Calculated properties

Task: estimate the r²SCAN+rVV10 result for the 180° domain wall on (110) in polar orthorhombic (Pca21) Hf0.5Zr0.5O2 (with the tetragonal pattern kept and the polar layers in register, cations ordered in planes that alternate along c) (remark: not checked against measurements; the cell's two walls differ).
Answer: wall-migration energy barrier for a single step of the entire wall, with O moving across the cation plane 610.1 mJ/m²